tetragonal CsLiS in P4/nmm was studied in PET-OMAD-S (machine-learned potential), where its frequency of the lowest Γ-point optical mode (negative values denote imaginary frequencies) equals 62.65 cm⁻¹, its isotropic average of the lattice thermal conductivity tensor at 300 K equals 1.915 W/mK, its κ_L (⊥ c, 300 K) equals 2.346 W/mK, its κ_ph ∥ c at 300 K equals 1.052 W/mK and its κ_l,avg (300 K, no isotope scattering) equals 1.925 W/mK.
orthorhombic In5P4Sb in Imm2 was studied in r²SCAN, where its frequency of the lowest Γ-point optical mode (negative values denote imaginary frequencies) equals 43.00 cm⁻¹, its isotropic average of the lattice thermal conductivity tensor at 300 K equals 17.30 W/mK and its κ_l,avg (300 K, no isotope scattering) equals 17.39 W/mK.
Within r²SCAN, rhombohedral LaFe2Si in R-3m is found to have a frequency of the lowest Γ-point optical mode (negative values denote imaginary frequencies) of 74.68 cm⁻¹.
Within GGA-PBEsol, CaYC4 in Cmmm is found to have a frequency of the lowest Γ-point optical mode (negative values denote imaginary frequencies) of 95.28 cm⁻¹.
Within SevenNet-0+D3(BJ) (machine-learned potential), hexagonal Ga4Se3S in P63mc (+2.4% isotropic strain within the (0001) plane) is found to have a frequency of the lowest Γ-point optical mode (negative values denote imaginary frequencies) of 11.70 cm⁻¹.
trigonal HfMoS3Te in P3m1 (P = 1 GPa) was studied in r2SCAN+D3(BJ), where its frequency of the lowest Γ-point optical mode (negative values denote imaginary frequencies) equals 25.65 cm⁻¹.
Na2TlNbO4 in I-42m (-3% biaxial strain in the (001) plane) was studied in r2SCAN+D3(BJ), where its frequency of the lowest Γ-point optical mode (negative values denote imaginary frequencies) equals 39.29 cm⁻¹, its one-third of the trace of the high-frequency dielectric tensor equals 3.673, its long-wavelength refractive index n_∞ averaged over polarisation directions equals 1.916 and its birefringence (n_e − n_o) equals -0.076.
Within HSE, tetragonal Ni2AuZn3 in P4/mmm (in the Ni2AuCu3 lattice) is found to have a frequency of the lowest Γ-point optical mode (negative values denote imaginary frequencies) of 91.56 cm⁻¹.